Simulation summary

The reaction SiHCl3 → SiHCl2* + Cl* (opening one of the surface's Si-O bonds) on amorphous SiO2 after drying, with exposed, strained Si and a free OH coverage of 1.4 per nm² (1.45 nm² of surface per supercell) was studied in HSE06-D3(BJ)//r2SCAN+rVV10 (remark: r2SCAN+rVV10 missed its lab check on barriers; one patch of a glass that a learned potential made; the slab has a lower form), where its activation energy Ea referenced to the adsorbed state equals 0.41 eV and its apparent barrier (transition state vs. separated reactants) equals -0.31 eV.
The reaction GeH2(g) + Cl* → GeH2Cl* (insertion in a surface bond) at a surface Si atom that is rebonded to a step on Cl-passivated Si(001)-(2×1) with rebonded SB step edges (slab model with a 4.73 nm² lateral cell) was studied in rev-vdW-DF2//r2SCAN+rVV10 (remark: not checked against measurements), where its Ea (relative to the adsorbed state) equals 1.15 eV, its apparent activation energy (TS relative to the separated reactants) equals 0.00 eV and its activation energy of the reverse reaction equals 1.73 eV.